DFT results

Q: What does r²SCAN give for MgPt2Cu (space group No. 65)?
A: The unscreened free-carrier plasma energy ħω_p is 6.51 eV, the lowest principal unscreened plasma frequency is 5.97 eV, the plasmonic quality factor −ε_1/ε_2 at 633 nm is 0.20, the solar absorptance of an opaque sample is 34 %, the visible transmittance T_vis at a film thickness of 10 nm is 25 % and the hyperbolic bandwidth is 0.00 eV.

Q: What does r²SCAN give for Ag2Au8Ga (space group C2/m)?
A: The V_zz at the Ag nucleus is -0.75 ×10²¹ V/m², the asymmetry parameter of the electric field gradient at Ag is 0.92, the V_zz at the Ga nucleus is -2.34 ×10²¹ V/m², the asymmetry parameter of the electric field gradient at Ga is 0.10, the Ga NQCC (absolute value) is 9.69 MHz and the highest NQR transition frequency for Ga is 4.85 MHz.

Task: estimate the r2SCAN+rVV10 result for PSI (space group No. 19).
Answer: hole effective mass along [001] 1.2 m0, hole effective mass along [010] 1.5 m0 and m*_h,a 2.5 m0

Q: What does r²SCAN give for CaAg2SiF8 (space group No. 10)?
A: The valence-band separation E_v1 − E_v2 is 0.20 eV.